DFT results

- wurtzite AlN (P63mc), Hf on Al's site next to S on N's site, charge +1, spin 1/2, about Cs symmetry, nucleus: N with 4 Al at 1.96 to 1.98 Å and 1 Hf at 2.40 Å, 2.4 Å from the atom with the most spin: DD-PBE0 on HSE06 geometries ¹⁴N Fermi contact hyperfine constant -1.18 MHz, ¹⁴N anisotropic hyperfine constant b (A∥ = a + 2b) 1.05 MHz, quadrupolar coupling constant CQ for nitrogen-14 0.47 MHz, N↑ − N↓ in the atom's Voronoi cell 0.030 electrons
- beta-Si3N4 (P63/m), Pd on Si's site, charge -2, spin 1, about Cs symmetry, nucleus: N with 3 Si at 1.73 to 1.77 Å, 3.11 Å from the atom with the most spin: PBEsol on HSE06 geometries ¹⁴N Fermi contact hyperfine constant 3.83 MHz, ¹⁴N anisotropic hyperfine constant b (A∥ = a + 2b) 0.63 MHz, quadrupolar coupling constant CQ for nitrogen-14 -2.14 MHz, N↑ − N↓ in the atom's Voronoi cell 0.027 electrons
- BN (F-43m), Co on B's site, charge 0, spin 1, about Cs symmetry, nucleus: N with 3 B at 1.51 to 1.55 Å and 1 Co at 1.77 Å, 1.77 Å from the atom with the most spin: r²SCAN on HSE06 geometries (remark: in a test radical the isotropic part was over 25% off the all-electron value) ¹⁴N Fermi contact hyperfine constant 2.25 MHz, ¹⁴N anisotropic hyperfine constant b (A∥ = a + 2b) -1.47 MHz
- GaN (gallium nitride), Al_{Ga}-Ca_{Ga} pair, charge 0, spin 1/2, about C1 symmetry, nucleus: N with 4 Ga at 1.92 to 1.96 Å, 2.89 Å from the atom with the most spin: PBEsol on HSE06 geometries ¹⁴N Fermi contact hyperfine constant 2.00 MHz, ¹⁴N anisotropic hyperfine constant b (A∥ = a + 2b) 3.20 MHz, quadrupolar coupling constant CQ for nitrogen-14 0.29 MHz, N↑ − N↓ in the atom's Voronoi cell 0.060 electrons
- Si2N2O (Cmc21), Al on Si's site next to N on O's site, charge 0, spin 1, about C1 symmetry, nucleus: N with 3 Si at 1.70 to 1.73 Å, 2.71 Å from the atom with the most spin: PBEsol on HSE06 geometries ¹⁴N Fermi contact hyperfine constant 3.00 MHz, ¹⁴N anisotropic hyperfine constant b (A∥ = a + 2b) 1.94 MHz, quadrupolar coupling constant CQ for nitrogen-14 -1.64 MHz, N↑ − N↓ in the atom's Voronoi cell 0.074 electrons
- ZnO (zinc oxide), Ag_{Zn}-N_{O} pair, charge +3, spin 1/2, about Cs symmetry, nucleus: N with 1 O at 1.23 Å and 1 Ag at 2.04 Å, part of the defect and with the most spin: HSE06 ¹⁴N Fermi contact hyperfine constant 18.3 MHz, ¹⁴N anisotropic hyperfine constant b (A∥ = a + 2b) 36.0 MHz, quadrupolar coupling constant CQ for nitrogen-14 4.07 MHz, EFG asymmetry parameter η 0.83, N↑ − N↓ in the atom's Voronoi cell 0.814 electrons, PAW-sphere s spin population of the atom 0.016 electrons